- clean Ru(0001), reaction AlCl3 → AlCl2* + Cl* at a full inhibitor layer of (dimethylamino)trimethylsilane (bound by SiMe3(NMe2) → SiC5H14N* + ½ H2; 1.9 per nm²), less one molecule per cell,, 1.57 nm² cell, gas at 10 Pa: transition-state theory on r2SCAN+rVV10 (remark: not checked against measurements; an unconfirmed saddle; the product can fall back, so it assumes a further step that takes 1 s; with estimated vibrations) log₁₀ of the net reaction rate per surface site (s⁻¹) at 150 °C, side reactions ignored 2.9, log₁₀ of the net reaction rate per surface site (s⁻¹) at 250 °C, side reactions ignored 2.5, log₁₀ of the net reaction rate per surface site (s⁻¹) at 350 °C, side reactions ignored 2.2
- amorphous SiO2 with 4.1 OH per nm², reaction O-H* + MoO2Cl2 → O-MoO2Cl* + HCl at a full inhibitor layer of pyridine (bound by pyridine → pyridine*; 2.1 per nm²), less one molecule per cell,, 1.45 nm² cell, gas at 10 Pa: transition-state theory on r2SCAN+rVV10 (remark: not checked against measurements; one patch of a glass that a learned potential made; the slab has a lower form; with estimated vibrations) log₁₀ of the net reaction rate per surface site (s⁻¹) at 250 °C, side reactions ignored 0.8, log₁₀ of the net reaction rate per surface site (s⁻¹) at 400 °C, side reactions ignored 0.5, log₁₀ of the net reaction rate per surface site (s⁻¹) at 550 °C, side reactions ignored 0.4
- clean W(110), reaction [CH3S]* + HfCl4 → Cl* + [CH3S]HfCl3 at a full inhibitor layer of methanethiol (bound by MeSH → CH3S* + ½ H2; 8.1 per nm²), less one molecule per cell,, 1.48 nm² cell, gas at 10 Pa: transition-state theory on r2SCAN+rVV10 (remark: not checked against measurements; a lower path may exist; the reference layer relaxed to a lower form; with estimated vibrations) log₁₀ of the net reaction rate per surface site (s⁻¹) at 150 °C, side reactions ignored -11.0, log₁₀ of the net reaction rate per surface site (s⁻¹) at 250 °C, side reactions ignored -9.2, log₁₀ of the net reaction rate per surface site (s⁻¹) at 350 °C, side reactions ignored -7.9
- amorphous Si₃N₄ with 4.3×10¹⁴ cm⁻² NH₂ and 4.3×10¹⁴ cm⁻² NH, reaction N-H* + Ru(EtCp)2 → N-Ru(EtCp)* + EtCpH (Ru(EtCp)2 = bis(ethylcyclopentadienyl)ruthenium) at a full inhibitor layer of trichloro(propyl)silane (bound by Si(nPr)Cl3 + H* → SiC3H7Cl2* + HCl; 2.6 per nm²), less one molecule per cell,, 1.16 nm² cell, gas at 10 Pa: transition-state theory on optB88-vdW//r2SCAN+rVV10 (remark: not checked against measurements; its edge-sharing tetrahedra may be unusually reactive; one patch of a glass that a learned potential made; the slab has a lower form; with estimated vibrations) log₁₀ of the net reaction rate per surface site (s⁻¹) at 150 °C, side reactions ignored -32.1, log₁₀ of the net reaction rate per surface site (s⁻¹) at 250 °C, side reactions ignored -26.2, log₁₀ of the net reaction rate per surface site (s⁻¹) at 350 °C, side reactions ignored -22.2
- amorphous HfO2 with 6.7 OH per nm², reaction O-[C6H11]* + HfCl4 → O-HfCl3* + [C6H11]Cl at a full inhibitor layer of 3-hexyne (bound by hexyne + H* → C6H11*; 2.5 per nm²), 1.19 nm² cell, gas at 10 Pa: transition-state theory on r2SCAN+rVV10 (remark: not checked against measurements; from a constrained structure, not a true saddle; one patch of a glass that a learned potential made; the separated products may be too high; with estimated vibrations) log₁₀ of the net reaction rate per surface site (s⁻¹) at 150 °C, side reactions ignored -12.0, log₁₀ of the net reaction rate per surface site (s⁻¹) at 250 °C, side reactions ignored -7.2, log₁₀ of the net reaction rate per surface site (s⁻¹) at 350 °C, side reactions ignored -5.0
- a-Al₂O₃ with a surface OH coverage of 7.2 per nm², reaction O-[C4H12NSi]* + MoF6 → O-MoF5* + [C4H12NSi]F at a full inhibitor layer of bis(dimethylamino)dimethylsilane (bound by SiMe2(NMe2)2 + H* → SiC4H12N* + C2H7N; 1.8 per nm²), 1.11 nm² cell, gas at 10 Pa: transition-state theory on optB88-vdW//r2SCAN+rVV10 (remark: not checked against measurements; an unconfirmed saddle; one patch of a glass that a learned potential made; the slab has a lower form; with estimated vibrations) log₁₀ of the net reaction rate per surface site (s⁻¹) at 250 °C, side reactions ignored -0.5, log₁₀ of the net reaction rate per surface site (s⁻¹) at 400 °C, side reactions ignored -0.6, log₁₀ of the net reaction rate per surface site (s⁻¹) at 550 °C, side reactions ignored -0.5
- Si(100) (2×1) reconstructed surface with every dimer atom capped by one H, reaction Si-H* + Hf(MeCp)2Me2 → Si-Hf(MeCp)2Me* + CH4 (Hf(MeCp)2Me2 = dimethylbis(methylcyclopentadienyl)hafnium), 1.18 nm² cell, gas at 10 Pa: transition-state theory on rev-vdW-DF2//r2SCAN+rVV10 (remark: this method missed its lab check on sticking probabilities; crowded by its periodic images) log₁₀ of the net reaction rate per surface site (s⁻¹) at 150 °C, side reactions ignored -7.6, log₁₀ of the net reaction rate per surface site (s⁻¹) at 250 °C, side reactions ignored -6.5, log₁₀ of the net reaction rate per surface site (s⁻¹) at 350 °C, side reactions ignored -5.8, log₁₀ of the net reaction rate per surface site (s⁻¹) at 450 °C, side reactions ignored -5.2
- AlN(0001) with 75% of the surface Al atoms bearing NH₂ and 25% bearing NH₃, reaction AcOH → C2H3O2* + H* (AcOH = acetic acid), 1.00 nm² cell, gas at 10 Pa: transition-state theory on rev-vdW-DF2//r2SCAN+rVV10 (remark: this method missed its lab check on sticking probabilities; the polar slab has an unscreened field; the product can fall back, so it assumes a further step that takes 1 s) log₁₀ of the net reaction rate per surface site (s⁻¹) at 150 °C, side reactions ignored -4.7, log₁₀ of the net reaction rate per surface site (s⁻¹) at 250 °C, side reactions ignored -6.3, log₁₀ of the net reaction rate per surface site (s⁻¹) at 350 °C, side reactions ignored -7.4, log₁₀ of the net reaction rate per surface site (s⁻¹) at 450 °C, side reactions ignored -8.1
- clean Co(0001), reaction HfCl4 → HfCl3* + Cl* at a full inhibitor layer of 3-hexyne (bound by hexyne → C6H9* + ½ H2; 3.4 per nm²), less one molecule per cell,, 1.47 nm² cell, gas at 10 Pa: transition-state theory on rev-vdW-DF2//r2SCAN+rVV10 (remark: not checked against measurements; from a constrained structure, not a true saddle; the product can fall back, so it assumes a further step that takes 1 s; the top may be a constrained point on the way into the layer; with estimated vibrations) log₁₀ of the net reaction rate per surface site (s⁻¹) at 150 °C, side reactions ignored -6.2, log₁₀ of the net reaction rate per surface site (s⁻¹) at 250 °C, side reactions ignored -7.4, log₁₀ of the net reaction rate per surface site (s⁻¹) at 350 °C, side reactions ignored -8.2
- clean Mo(110), reaction SiMe2(NMe2)2 → SiMe2(NMe2)* + NMe2* (SiMe2(NMe2)2 = bis(dimethylamino)dimethylsilane), 1.12 nm² cell, gas at 10 Pa: transition-state theory on rev-vdW-DF2//r2SCAN+rVV10 (remark: this method missed its lab check on sticking probabilities; crowded by its periodic images; the product can fall back, so it assumes a further step that takes 1 s) log₁₀ of the net reaction rate per surface site (s⁻¹) at 150 °C, side reactions ignored 4.3, log₁₀ of the net reaction rate per surface site (s⁻¹) at 250 °C, side reactions ignored 4.2, log₁₀ of the net reaction rate per surface site (s⁻¹) at 350 °C, side reactions ignored 1.3, log₁₀ of the net reaction rate per surface site (s⁻¹) at 450 °C, side reactions ignored -1.1
- W native oxide, modeled as a-WO₃ with 4.1 OH/nm², reaction aniline → C6H7N(H)* (in which the surface's O-H bond parts, with what it took from the surface in brackets), 1.46 nm² cell, gas at 10 Pa: transition-state theory on ωB97M-V//r2SCAN+rVV10 (remark: r2SCAN+rVV10 missed its lab check on sticking probabilities; no saddle was found; one patch of a glass that a learned potential made; the product can fall back, so it assumes a further step that takes 1 s) log₁₀ of the net reaction rate per surface site (s⁻¹) at 150 °C, side reactions ignored 0.5, log₁₀ of the net reaction rate per surface site (s⁻¹) at 250 °C, side reactions ignored -2.3, log₁₀ of the net reaction rate per surface site (s⁻¹) at 350 °C, side reactions ignored -4.1, log₁₀ of the net reaction rate per surface site (s⁻¹) at 450 °C, side reactions ignored -5.4
- a-TiO₂ with a surface OH coverage of 4.1 per nm², reaction [C4H9S]* + Ru(EtCp)2 → EtCp* + [C4H9S]Ru(EtCp) (Ru(EtCp)2 = bis(ethylcyclopentadienyl)ruthenium) at a full inhibitor layer of butanethiol (bound by BuSH + OH* → C4H9S* + H2O; 2.7 per nm²), 1.46 nm² cell, gas at 10 Pa: transition-state theory on optB88-vdW//r2SCAN+rVV10 (remark: not checked against measurements; from a constrained structure, not a true saddle; one patch of a glass that a learned potential made; the constraint may raise the top; the products lie above the transition state; the separated products may be too high; with estimated vibrations) log₁₀ of the net reaction rate per surface site (s⁻¹) at 150 °C, side reactions ignored -14.8, log₁₀ of the net reaction rate per surface site (s⁻¹) at 250 °C, side reactions ignored -11.2, log₁₀ of the net reaction rate per surface site (s⁻¹) at 350 °C, side reactions ignored -8.9
- TiN (100), bare, reaction Ru(C6H6)(chd) → Ru(chd)* + C6H6* (Ru(C6H6)(chd) = (benzene)(1,3-cyclohexadiene)ruthenium) at a full inhibitor layer of butanethiol (bound by BuSH → C4H9S* + ½ H2; 5.6 per nm²), 1.78 nm² cell, gas at 10 Pa: transition-state theory on rev-vdW-DF2//r2SCAN+rVV10 (remark: not checked against measurements; from a constrained structure, not a true saddle; its electronic state is in doubt; the final products' energy is unknown; the inhibitors move aside, over an unknown barrier; the reference layer relaxed to a lower form; with estimated vibrations) log₁₀ of the net reaction rate per surface site (s⁻¹) at 150 °C, side reactions ignored -75.3, log₁₀ of the net reaction rate per surface site (s⁻¹) at 250 °C, side reactions ignored -61.1, log₁₀ of the net reaction rate per surface site (s⁻¹) at 350 °C, side reactions ignored -51.5
- clean Cu(111), reaction WCl5 → WCl4* + Cl*, 0.88 nm² cell, gas at 10 Pa: transition-state theory on r2SCAN+rVV10 (remark: this method missed its lab check on sticking probabilities; the product can fall back, so it assumes a further step that takes 1 s) log₁₀ of the net reaction rate per surface site (s⁻¹) at 150 °C, side reactions ignored 2.9, log₁₀ of the net reaction rate per surface site (s⁻¹) at 250 °C, side reactions ignored 2.4, log₁₀ of the net reaction rate per surface site (s⁻¹) at 350 °C, side reactions ignored 2.0, log₁₀ of the net reaction rate per surface site (s⁻¹) at 450 °C, side reactions ignored 1.8
- Cu₂O(100) model of the Cu native oxide, with 5.6 bridging OH sites per nm², reaction O-H* + Ru(EtCp)(dmpd) → O-Ru(dmpd)* + EtCpH (Ru(EtCp)(dmpd) = (2,4-dimethylpentadienyl)(ethylcyclopentadienyl)ruthenium), 1.43 nm² cell, gas at 10 Pa: transition-state theory on optB88-vdW//r2SCAN+rVV10 (remark: r2SCAN+rVV10 missed its lab check on sticking probabilities; a higher saddle may lie on the way; an upper limit; crowded by its periodic images; with estimated vibrations) log₁₀ of the net reaction rate per surface site (s⁻¹) at 150 °C, side reactions ignored -10.7, log₁₀ of the net reaction rate per surface site (s⁻¹) at 250 °C, side reactions ignored -8.7, log₁₀ of the net reaction rate per surface site (s⁻¹) at 350 °C, side reactions ignored -7.5, log₁₀ of the net reaction rate per surface site (s⁻¹) at 450 °C, side reactions ignored -6.6
- model native oxide of Mo: a-MoO₃, 4.1 OH nm⁻², reaction O-H* + RuO4 → O* and (RuO4·H)*, 1.46 nm² cell, gas at 10 Pa: transition-state theory on optB88-vdW//r2SCAN+rVV10 (remark: r2SCAN+rVV10 missed its lab check on sticking probabilities; a lower path may exist; one patch of a glass that a learned potential made; the product can fall back, so it assumes a further step that takes 1 s; with estimated vibrations) log₁₀ of the net reaction rate per surface site (s⁻¹) at 150 °C, side reactions ignored -18.4, log₁₀ of the net reaction rate per surface site (s⁻¹) at 250 °C, side reactions ignored -17.1, log₁₀ of the net reaction rate per surface site (s⁻¹) at 350 °C, side reactions ignored -16.2, log₁₀ of the net reaction rate per surface site (s⁻¹) at 450 °C, side reactions ignored -15.5
- hydroxylated (1̄11) surface of monoclinic ZrO₂, with 4.5 bridging OH groups per nm², reaction Ru(chd)(CO)3 → Ru(chd)(CO)2* + CO (Ru(chd)(CO)3 = tricarbonyl(1,3-cyclohexadiene)ruthenium), 1.33 nm² cell, gas at 10 Pa: transition-state theory on ωB97M-V//r2SCAN+rVV10 (remark: r2SCAN+rVV10 missed its lab check on sticking probabilities) log₁₀ of the net reaction rate per surface site (s⁻¹) at 150 °C, side reactions ignored -9.2, log₁₀ of the net reaction rate per surface site (s⁻¹) at 250 °C, side reactions ignored -7.8, log₁₀ of the net reaction rate per surface site (s⁻¹) at 350 °C, side reactions ignored -6.8, log₁₀ of the net reaction rate per surface site (s⁻¹) at 450 °C, side reactions ignored -6.0